First-principles data

Task: estimate the rev-vdW-DF2 on r2SCAN+rVV10 geometries result for the reaction Si-O + HBr → Si-Br + H-O of one molecule with one Si-O bond in a-SiOₓ (x = 1.75, Si40O70 model) (one typical bond, r = 1.62 Å, θ(Si–O–Si) = 127°, nearest neighbors of attacked Si: 4 O, of leaving O: 2 Si) (remark: barely checked against measurements; the glass is a bond-switching model; probably about 0.2 eV too low, to judge by coupled cluster on molecules; the attacked bond doesn't fully break).
Answer: energy of the activated complex relative to the free gas and the bare glass 1.63 eV and ETS − E(lowest state of the molecule beside the bond) 1.67 eV

Task: estimate the r2SCAN on r2SCAN+rVV10 geometries result for the reaction Sn-O + H2 → Sn-H + H-O of one molecule with one Sn-O bond in a-SnO2 (at one typical bond) (remark: barely checked against measurements; a learned potential made the glass; probably about 0.2 eV too low, to judge by coupled cluster on molecules; the search is unsure in glasses with a metal; reducing the cations instead may be far more favourable; many such bonds gave no path; the attacked bond doesn't fully break).
Answer: energy of the activated complex relative to the free gas and the bare glass 2.24 eV

Q: What does rev-vdW-DF2 on r2SCAN+rVV10 geometries give for the reaction Si-O + NH3 → Si-NH2 + H-O of one molecule with one Si-O bond in amorphous Hf2Si2O5N2 (at one 1.61 Å bond picked for a low transition state, with the attacked Si bonded to 3 O and 1 N, and the leaving O to 1 Si and 1 Hf at an angle of 166° to the bond) (remark: barely checked against measurements; a learned potential made the glass; other bonds change too; probably about 0.2 eV too low, to judge by coupled cluster on molecules; the search is unsure in glasses with a metal; the highest of 2 saddles; the attacked bond doesn't fully break; a higher saddle may lie on the way)?
A: The energy of the activated complex relative to the free gas and the bare glass is 0.64 eV.

Task: estimate the r2SCAN on r2SCAN+rVV10 geometries result for the reaction Hf-O + NH3 → Hf-NH2 + H-O of one molecule with one Hf-O bond in a-HfAl2O5 (at one 1.95 Å bond selected for a low transition-state energy, attacked Hf coordinated by 6 O, leaving O by 1 Al and 1 Hf, Hf–O–Al angle 161°) (remark: barely checked against measurements; a learned potential made the glass; other bonds change too; probably about 0.2 eV too low, to judge by coupled cluster on molecules; the search is unsure in glasses with a metal; the attacked bond doesn't fully break; includes a lasting rearrangement of the glass).
Answer: energy of the activated complex relative to the free gas and the bare glass 1.12 eV